Calculated properties

monoclinic Sr2NiPtO6 in Cm by r2SCAN+U → shortest Pt–O distance 1.94 Å, shortest Ni–O distance 2.02 Å, shortest Sr–O distance 2.47 Å
Cu4W3MoO16 in P1 by r2SCAN meta-GGA → shortest Mo–O distance 1.76 Å, shortest W–O distance 1.77 Å, shortest Cu–O distance 1.93 Å
hexagonal LaMgAl4 in P6/mmm by r2SCAN meta-GGA → shortest Al–Al bond length 2.66 Å, shortest Mg–Al distance 3.02 Å, shortest La–Al distance 3.36 Å
LaPt3Al5 in Pnma by r2SCAN meta-GGA → shortest Pt–Al distance 2.46 Å, shortest La–Al distance 3.24 Å